Computed values

PBEsol gives trigonal Ge1 Sn5 (P3m1) (uniaxial strain ε = -1.5% along [0001]) a cell volume per atom of 32.5 A^3/atom. PBEsol predicts that Ga4AlAs2Sb3 (R3m) (remark: doubtful) has a density of states N(E) averaged over approximately E_F ± 0.2 eV of 0.030 states/eV per atom. PBE predicts that CsCl-type CuZr ((111) biaxial strain, ε = -1.5%) has a calculated energy band gap of 0.00 eV. LAK predicts that monoclinic As1 O7 V1 Zn2 (C2/m) (remark: doubtful: it includes the strain energy of another functional's geometry) has an enthalpy of formation of -1.96 eV per atom. GFN1-xTB (tight binding) gives Nb2WMoSe8 (Pmm2) a cell volume per atom of 18.4 A^3/atom. r2SCAN gives monoclinic In1 O7 Si2 Y1 (C2) a cell volume per atom of 12.5 A^3/atom. PBEsol gives hexagonal ordered Sc0.5In0.5N (P-6m2) (+3.6% strain along [0001], no Poisson relaxation) (remark: without LO-TO splitting) a maximum zone-center phonon frequency (no LO-TO splitting) of 534 cm⁻¹. r2SCAN+D3(BJ) gives rhombohedral Ag1 Al1 S1 Se1 (R3m) (remark: doubtful: the gap is so narrow that the bands may be inverted) an electron effective mass m* of 0.13 m₀. PBE predicts that TiNbFe4 (F-43m) has an enthalpy of formation of -0.22 eV per atom. mBJ predicts that hexagonal InGaO3 (P63/mmc) (+1% biaxial strain in the (0001) plane) has an electron effective mass m* of 0.31 m₀. rev-vdW-DF2 predicts that orthorhombic ordered Zn0.75Cd0.25O (Cmm2) (remark: doubtful) has a density of states N(E) averaged over approximately E_F ± 0.2 eV of 0.021 states/eV per atom. SevenNet-0 (machine-learned potential) gives orthorhombic B6 Fe4 La3 Os4 (Fmm2) a cell volume per atom of 13.3 A^3/atom. RPBE predicts that tetragonal As2 Ni2 Sr1 (I4/mmm) has a min. optical phonon freq. at Γ (imag. as negative) of -63.09 cm⁻¹. PET-MAD-S 1.6 (machine-learned potential) predicts that tetragonal Bi1 K2 O6 Ta1 (P4/mmm) has a bulk modulus K of 144 GPa. LDA gives cubic Ga2 Li1 Pd1 (Pm-3m) a density of states N(E) averaged over approximately E_F ± 0.4 eV of 0.315 states/eV per atom. PBEsol predicts that monoclinic ordered Sn0.5Si0.5Se2 (C2) has a cell volume per atom of 30.6 A^3/atom. PBE predicts that an atomically thin sheet of Br2 Co1 Cr1 S2 has a lattice constant a of 3.471 angstrom, a b of 4.597 angstrom, a mean nearest-neighbor separation of 2.360 angstrom, a z_max − z_min of the atomic positions of 5.565 angstrom, a d_min(S–first shell) of 2.260 angstrom and a longest S bond length in the first coordination shell of 2.375 angstrom. PBEsol gives cubic Ru1 Te1 Ti1 (F-43m) (fixed TiFeTe cell) a mean nearest-neighbor separation of 2.515 angstrom and a mean Ru-site bond distance (CN = 8) of 2.515 angstrom. r2SCAN+rVV10 predicts that Pb2SeCTe5 (P3m1) has an enthalpy of formation of 0.38 eV per atom. PBEsol+U gives monoclinic ordered CuIn0.5Al0.5O2 (C2/m) a calculated energy band gap of 1.33 eV. LDA gives orthorhombic ordered NiGe0.25Si0.75 (Amm2) ((001) biaxial strain, ε = +1.5%) a cell volume per atom of 11.6 A^3/atom. PBE predicts that monoclinic Cu2 Mg1 O4 Ti1 (C2/m) ((100) biaxial strain, ε_∥ = +3%, ε_⊥ = 0) has a mean nearest-neighbor separation of 1.908 angstrom, a d_min(O–first shell) of 1.859 angstrom and a longest O bond length in the first coordination shell of 2.198 angstrom. r2SCAN predicts that monoclinic In4 Ni5 Sn1 (Cm) (fixed Cu5In4Sn cell) has a mean nearest-neighbor separation of 2.611 angstrom and a mean distance between the Ni site and its first-shell neighbors of 2.756 angstrom. PBEsol predicts that an atomically thin sheet of Pt1 S1 Se1 (remark: doubtful) has an E_vac − E_CBM of 4.14 eV.